Computed values

compound	symmetry	functional	BEEF-vdW-computed energy of adsorption for COOH [eV]	ΔΔE_ads(COOH − HCOO) calculated with BEEF-vdW [eV]	BEEF-vdW-computed energy of adsorption for HCOO [eV]
tetragonal Ti-Hg compound TiHg(101) surface	P4/mmm	BEEF-vdW, on RPBE's structures	-1.60	1.27	-2.87